Simulation summary

Task: estimate the DFT-r2SCAN result for Ni3AuSi6 (R-3m).
Answer: resistivity–mean free path product along the worst axis 62.3 ×10⁻¹⁶ Ω m²

Task: estimate the DFT-r2SCAN result for La2Pt6P (C2/m).
Answer: resistivity–mean free path product along the worst axis 30.3 ×10⁻¹⁶ Ω m²

Task: estimate the DFT-r2SCAN result for MnNiSi (P-62m).
Answer: resistivity–mean free path product along the worst axis 29.6 ×10⁻¹⁶ Ω m² and spin polarization P of the electric current 63 %

Task: estimate the DFT-r2SCAN result for Zr2AuN (Cmcm).
Answer: resistivity–mean free path product along the worst axis 43.7 ×10⁻¹⁶ Ω m²

Q: What does DFT-r2SCAN give for CoNi2PdN (P4/mmm)?
A: The resistivity–mean free path product along the worst axis is 12.0 ×10⁻¹⁶ Ω m² and the spin polarization P of the electric current is 11 %.

Task: estimate the DFT-r2SCAN result for Hf4CuGa3 (Pmm2).
Answer: resistivity–mean free path product along the worst axis 25.3 ×10⁻¹⁶ Ω m²

Task: estimate the DFT-r2SCAN result for CeIrSn (P-62m).
Answer: resistivity–mean free path product along the worst axis 78.5 ×10⁻¹⁶ Ω m²

Q: What does DFT-r2SCAN give for Rh4Al (I4/m)?
A: The resistivity–mean free path product along the worst axis is 10.6 ×10⁻¹⁶ Ω m².

Task: estimate the DFT-r2SCAN result for NdCoGe3 (I4mm).
Answer: resistivity–mean free path product along the worst axis 22.4 ×10⁻¹⁶ Ω m²

Q: What does DFT-r2SCAN give for BaIn4Ge2 (P42/mnm)?
A: The resistivity–mean free path product along the worst axis is 25.2 ×10⁻¹⁶ Ω m².

Q: What does DFT-r2SCAN give for Mg2Ag3In (C2/c)?
A: The resistivity–mean free path product along the worst axis is 18.1 ×10⁻¹⁶ Ω m².

Q: What does DFT-r2SCAN give for V2Ni5Pt2 (P-1)?
A: The resistivity–mean free path product along the worst axis is 20.6 ×10⁻¹⁶ Ω m².

Q: What does r²SCAN+rVV10 give for Sc5Te6 (C2/m)?
A: The resistivity–mean free path product along the worst axis is 23.1 ×10⁻¹⁶ Ω m².

Task: estimate the DFT-r2SCAN result for CaLaPt8Ga2 (P6/mmm).
Answer: resistivity–mean free path product along the worst axis 20.8 ×10⁻¹⁶ Ω m²

Q: What does DFT-r2SCAN give for La3Co4 (Immm)?
A: The resistivity–mean free path product along the worst axis is 160 ×10⁻¹⁶ Ω m².

Q: What does DFT-r2SCAN give for Mg4Au5Ga (P4/mmm)?
A: The resistivity–mean free path product along the worst axis is 11.9 ×10⁻¹⁶ Ω m².

Q: What does DFT-r2SCAN give for SrRhGe2 (Cmcm)?
A: The resistivity–mean free path product along the worst axis is 28.6 ×10⁻¹⁶ Ω m².

Q: What does r²SCAN+U give for Cs2Co3RhF12 (C2/m)?
A: The resistivity–mean free path product along the worst axis is 302 ×10⁻¹⁶ Ω m² and the spin polarization P of the electric current is -6 %.

Task: estimate the DFT-r2SCAN result for yttrium (R-3m).
Answer: resistivity–mean free path product along the worst axis 33.6 ×10⁻¹⁶ Ω m²

Q: What does DFT-r2SCAN give for Ba2Ir2In (C2/c)?
A: The resistivity–mean free path product along the worst axis is 48.7 ×10⁻¹⁶ Ω m².

Task: estimate the DFT-r2SCAN result for FeCo2Al8 (Immm).
Answer: resistivity–mean free path product along the worst axis 51.2 ×10⁻¹⁶ Ω m²

Q: What does DFT-r2SCAN give for MgNb2Ir2 (P4/mbm)?
A: The resistivity–mean free path product along the worst axis is 18.8 ×10⁻¹⁶ Ω m².

Task: estimate the DFT-r2SCAN result for Y7Ir2Te2 (Imm2).
Answer: resistivity–mean free path product along the worst axis 115 ×10⁻¹⁶ Ω m²

Q: What does DFT-r2SCAN give for Ca3LaZn4 (P4/mmm)?
A: The resistivity–mean free path product along the worst axis is 29.4 ×10⁻¹⁶ Ω m² and the spin polarization P of the electric current is -4 %.